Simulation summary

According to scalar-relativistic PBE0, a free pair of neutral argon and vanadium atoms (lowest-lying state found, measured from the free-atom dissociation limit) (remark: not checked against measurements) has a pair potential V(r) at r = 1.8 Å of 3.477 eV, a pair potential V(r) at r = 2 Å of 1.468 eV, a pair potential V(r) at r = 2.2 Å of 0.620 eV, a pair potential V(r) at r = 2.4 Å of 0.278 eV, a pair potential V(r) at r = 2.6 Å of 0.140 eV and a pair potential V(r) at r = 2.8 Å of 0.080 eV.
According to PBE0-D3(BJ)//ωB97X-D3(BJ), RuF₃(OH) → RuF₃ + OH (gas phase) (remark: not checked against measurements; a ground state's spin is unsure) has a D_0 of 2.73 eV.
At the ωB97M-V//PBE0-D3(BJ) level, the gas-phase reaction Si(OMe)3(StBu) → Si(OMe)3 + StBu (remark: not checked against measurements) shows a bond strength as the dissociation enthalpy at T = 298 K of 403.7 kJ mol⁻¹, a ΔrG (298 K, 1 bar) of 345 kJ mol⁻¹, a ΔrG (500 K, 1 bar) of 304 kJ mol⁻¹ and a ΔrG (700 K, 1 bar) of 263 kJ mol⁻¹.
According to rev-vdW-DF2, the band of the twist of CH2 bonded to C and Si (mixed with the rock of CH3 bonded to C; the lower in wavenumber of 2 such; one mode per cell) at the reacting site after the step Si-H* + Si(nPr)(OMe)3 → Si-Si(nPr)(OMe)2* + MeOH on Si(100)-(2×1), with one H on each dimer atom (1.2 nm² cell) (remark: not checked against measurements; the product may have lower forms) has an absolute IR intensity A per cell (E-field perpendicular to the surface) of 4.7 km/mol.
According to ωB97M-V/C-PCM//B3LYP-D4, F⁻-mediated splitting of VO(OH)₂-OVO(OH)₂ (V₂O₅ model cluster) at its V–O bond under aqueous conditions (3 additional explicit H₂O, etchant at 1 mol L⁻¹, path starting with binding of the new group at the metal center) (remark: this method missed its lab check; includes the metal's uptake of water; the metal may hold too few waters; forms with a further bridge, which can be much lower, were left out) has a reactant-complex free energy at 25 °C, referenced to the free reactants of 0.7 kJ mol⁻¹, a first transition-state free energy with respect to infinitely separated reactants (vanadium–fluorine bond formation and hydrogen transfer, 25 °C) of 25.8 kJ mol⁻¹, a free energy of intermediate 1 (bond not yet cleaved, new ligand other than water bound to the metal) at 25 °C with respect to the separated reactants of -14.5 kJ mol⁻¹, a relative Gibbs energy ΔG of INT2 (bond uncleaved, incoming non-water group bound to the metal, 25 °C, separated reactants as zero) of -0.7 kJ mol⁻¹, a Gibbs free energy change from the isolated reactants to transition state 3 (vanadium–oxygen bond scission) at 25 °C of 18.0 kJ mol⁻¹ and a relative free energy of the product complex (PC) at 25 °C, with the sum of the isolated reactants set to zero of 6.7 kJ mol⁻¹.
According to ωB97M-V without VV10//ωB97X-D3(BJ), gaseous Mo(O)Me (name: methyloxomolybdenum) (remark: not checked against measurements) has a mean static electronic polarizability volume α′ of 10.2 Å3.
According to transition-state theory on optB88-vdW//r2SCAN+rVV10, the reaction N-H* + Mo(NtBu)2(NMe2)2 → N-Mo(NtBu)2(NMe2)* + HNMe2 (Mo(NtBu)2(NMe2)2 = bis(tert-butylimido)bis(dimethylamido)molybdenum) on AlN(0001) slab in which three of every four top aluminum atoms carry NH₂ and the fourth carries NH₃ (1.00 nm² supercell, gas pressure 10 Pa) (remark: r2SCAN+rVV10 missed its lab check on sticking probabilities; a lower path may exist; the polar slab has an unscreened field) has a base-10 logarithm of the reactive sticking coefficient, 250 °C of -11.2.
At the r2SCAN + transition-state theory with r2SCAN vibrations level, a single silicon atom adsorbed on the Si-terminated (011) facet of TiSi₂ in the C54 structure (top atoms shifted to the lowest form found in the cut's own cell, with a the shortest axis and c the longest) (remark: this method missed its lab check on pure metals' adatoms; its lowest form is Si vacancy plus 2 × Si adatom; a lower path may exist; this form of the face wouldn't be stable in equilibrium) shows a log10 of the defect diffusivity perpendicular to [-100] in cm²/s at 300 °C of -11.9.
At the PBEsol ΔSCF on HSE06 geometries level, a Si atom (bonded to 4 Si at 2.39 to 2.56 Å; 1.4 Å from the defect's centre; 1.0 Å into the Si from the interface) at an O vacancy (charge 0; 0.2 Å into the amorphous SiO2 from the interface) in a stack of SiO2 on Si(001) (model 2) (remark: atoms' shifts narrowly missed their lab check; one small model of the interface; the frozen core made Si's shifts 12% too large in test molecules) shows a Si 2p core-level shift relative to the mean binding energy inside defect-free Si of 0.45 eV, a Si 2p ΔBE (initial-state part, ref. mean BE inside the Si without the defect) of 0.45 eV and a final-state relaxation part of the Si 2p chemical shift vs. the average line inside defect-free silicon of 0.00 eV.
According to r2SCAN on r2SCAN+rVV10 geometries, a surface Co atom (bonded to 9 Co, and to 2 C and Mo of the adsorbate; 0.2 Å above the adsorbate-free surface's top heavy atom) beside intact adsorbed Mo(CO)6 on bare Co(0001) (coverage 1.19 per nm²) (remark: at best metastable, as a reacted form is lower) has an atoms-in-molecules (AIM) charge on Co in the ground state of 0.14 e, a Co Bader charge (core-hole state, incl. hole charge) of 0.04 e, a spin magnetic moment localised on the cobalt site in the ground state (GS) of 1.50 μB and a spin moment on the cobalt atom in the core-hole final state of 0.31 μB.
At the PBEsol level, wurtzite GaN with Mg on 25% of the cation sites and Sn on 25% of the cation sites (stress-free, one quasi-random Ga24Mg12Sn12N48 cell) (remark: not checked against measurements) shows an a-axis lattice parameter of 3.308 angstrom and a lattice constant c of 5.330 angstrom.
At the ωB97M-V//ωB97X-D3(BJ) level, the gas-phase ion-pair formation e⁻ + AlCl(NHMe) → AlCl⁻ + NHMe⁺ (rearranged) + e⁻ (remark: not checked against measurements) shows a thermochemical threshold at 0 K of 7.91 eV.